Simulation summary

DFT (PBEsol) predicts that Ti2CuAl (P4/mmm) has a density of states within about 0.2 eV of the Fermi level of 1.227 states/eV per atom, a mean Fermi velocity of 2.867 10⁵ m/s and a largest spin moment on one atom of 0.001 μB. PET-OMat-S (machine-learned potential) predicts that Al2SeS (Pmn2_1) (uniaxially strained by +0.8% along [100]) has a volume of 25.4 Å³ per atom. r²SCAN+D3(BJ) gives Al4N3P (P-6m2) a volume of 18.0 Å³ per atom. HSE06@PBE predicts that Cd2SeTe (C222) (P-4m2 order) has a calculated band gap of 1.14 eV. MACE-MPA-0 (machine-learned potential) gives TiW3 (R-3m) a volume of 16.0 Å³ per atom. DFT (PBEsol) gives GaAlBi2 (P3m1) (+3% biaxial strain in (0001), no Poisson relaxation) (remark: doubtful) a density of states within about 0.2 eV of the Fermi level of 0.060 states/eV per atom. LAK predicts that a nanosheet of PtSe2 has a mean electron effective mass of 0.32 electron masses. DFT-LDA gives TiSn3S8 (R-3m) an elastic Debye temperature of 308.5 K. DFT (PBE) gives MoReS3Se (Pm) (+3% (001) biaxial strain) a density of states within about 0.4 eV of the Fermi level of 0.457 states/eV per atom. BLYP predicts that Se (Pm-3m) has a bulk modulus of 57 GPa. In experiments on Se (hexagonal, P3121), the bulk modulus is 9.1 GPa (298 K). PET-OMAD-S (machine-learned potential) gives Li2AuCuCd4 (R3m) a bulk modulus of 64 GPa. SCAN predicts that VTaSi4 (C2/m) (remark: doubtful: the average over energy may be far from the value at the Fermi level itself, and can even change the other way) has a density of states within about 0.2 eV of the Fermi level of 0.320 states/eV per atom. r2SCAN meta-GGA gives MnFeNi2 (Pmmm) a calculated band gap of 0.00 eV. PBE+D3(BJ) predicts that WMoSe4 (Pmmn) (+1% uniaxial strain along [010]) has a longest distance from Mo to its first shell of neighbours of 2.533 Å and a mean transverse strain of -0.051 %. r2SCAN meta-GGA gives Cs3Mn2VO8 (P-3m1) a largest spin moment on one atom of 1.910 μB. AM05 predicts that rock-salt ScN (Fm-3m) has a density of states at the Fermi level of 0.028 states/eV per atom, a shear modulus (Hill average) of 165.3 GPa, a Young's modulus (Hill average) of 393.5 GPa, an elastic constant C11 of 424.3 GPa, an elastic constant C12 of 105.5 GPa and an elastic constant C44 of 169.3 GPa.